DFT results

Formula & Symmetry & System & Functional & Remark & Solute-induced change in volume ΔV per atom of bismuth, referenced to the pure matrix [Å^3] \\
\hline
Cu & Fm-3m & periodically ordered alloy containing 1 Bi_Cu per 16 Cu lattice sites, neutral Cu15Bi cell of symmetry Im-3m & r²SCAN & good to about 1 Å³ & 16.4 \\